{"formula": "K5NaSe3", "sg": "P-62m", "xc": "PET-MAD-S 1.6 (machine-learned potential)", "remark": "without LO-TO splitting", "highest optical phonon frequency at Γ [1/cm]": 242}
{"formula": "ThPt3", "sg": "Pm-3m, No. 221", "xc": "SevenNet-0 (machine-learned potential)", "remark": "without LO-TO splitting", "highest optical phonon frequency at Γ [1/cm]": 127}
{"formula": "YAl3B4N8", "sg": "Pmm2, No. 25", "xc": "DFT (LDA)", "remark": "doubtful", "near-Fermi-level density of states (DOS, window half-width ≈ 0.4 eV) [states/eV per atom]": 0.228}
{"formula": "Ga2Al3As5", "sg": "I-4m2", "case": "-1.6% biaxial strain in the (001) plane", "xc": "r2SCAN+D3(BJ)", "electron effective mass [mₑ]": 0.34}
{"formula": "In2AlAs3", "sg": "P3m1", "xc": "MACE-MPA-0+D3(BJ) (machine-learned potential)", "remark": "without LO-TO splitting", "highest optical phonon frequency at Γ [1/cm]": 344}
{"formula": "Ge3Si3N8", "sg": "Pm, No. 6", "xc": "DFT (PBEsol)", "electron effective mass [mₑ]": 0.37}
{"formula": "In8P7As", "sg": "Cm", "case": "-3% biaxial strain in the (010) plane", "xc": "DFT (r2SCAN)", "longest P bond length in the first coordination shell [Å]": 2.550, "strain perpendicular to the (010) plane [%]": 2.298}
{"formula": "manganese ditelluride (MnTe2)", "sg": "Pa-3, No. 205", "xc": "PET-OMat-S (machine-learned potential)", "remark": "doubtful: it includes the strain energy of another functional's geometry", "E_f [eV/atom]": -0.15, "expt.": "formation enthalpy -30 kcal/mol (298 K)"}